First-principles data

Crystal & Case & Functional & Remark & Net Bader charge on the adsorbate [e] & Vacuum level shift on adsorption [eV] \\
\hline
GeH$_4$ on amorphous HfO$_2$ bearing 6.7 nm⁻² F & adsorbed without dissociation, 0.84/nm² & r2SCAN+rVV10 & one small patch, and a learned potential made the glass; the surface is metastable, as it has a lower form & 0.03 & -0.26 \\